Simulation summary

When an N atom (in C8H19HfN2; bonded to 2 C and Hf; accepting an H bond from O) of the adsorbed product of the step O-Hf(NEt2)3* → O-Hf(NEt2)(NEtCHMe)* + HNEt2 (earlier: Hf(NEt2)4 binds at O-H and loses NEt2 as HNEt2) on low-cristobalite SiO₂ (101) facet terminated by single silanols at 4.9/nm² (adsorbed at a surface density of 0.61 × 10¹⁴ per cm²) is calculated with PBEsol ΔSCF on r2SCAN+rVV10 geometries (remark: its lab check passed, but had no case like this; the product may have lower forms), the N 1s BE (vs. E_vac of the adsorbate-free surface, one-point calibration to experiment) is 403.13 eV.
We ran PBEsol ΔSCF on r2SCAN+rVV10 geometries on a surface N atom (bonded to 3 Si, and to Ru of the adsorbate; 1.1 Å below the adsorbate-free surface's top heavy atom) beside the adsorbed product of the step N-H* + RuCp2 → N-Ru(C5H5)* + CpH on (0001)-oriented β-Si₃N₄ with surface concentrations of 6.0 × 10¹⁴ NH₂/cm² and 6.0 × 10¹⁴ NH/cm² (adsorbed at a surface density of 0.67 × 10¹⁴ per cm²) (remark: its lab check passed, but had no case like this; the product may have lower forms) and found that its N 1s BE (vs. E_vac of the adsorbate-free surface, one-point calibration to experiment) is 401.14 eV and its N 1s BE shift from the substrate signal is 0.59 eV.